[Ga(C$_2$H$_6$O$_7$P$_2$)(OH)(H$_2$O)$_3$] (solvent: water), octahedral, singlet, ligand bound by 2 phosphoryl O, protonated at alcohol O and phosphoryl O ×2; ligand, in any protonation state: 1-hydroxyethane-1,1-diphosphonate by ωB97M-V/SMD//B3LYP-D4 with no outer waters => intrinsic atomic orbital (IAO) charge of the Ga atom 1.30 e, intrinsic atomic orbital charge on the 1-hydroxyethane-1,1-diphosphonate ligand -1.41 e, net IAO charge on coordinated hydroxide -0.48 e, IAO group charge averaged over the water ligands 0.20 e, q$_{IAO}$(most positive H) 0.446 e
triply charged cation [Ga(H$_2$O)$_6$]³⁺ in water, octahedral, S = 0 by ωB97M-V/SMD//B3LYP-D4 with no outer waters => intrinsic atomic orbital (IAO) charge of the Ga atom 1.45 e, IAO group charge averaged over the water ligands 0.26 e, q$_{IAO}$(most positive H) 0.459 e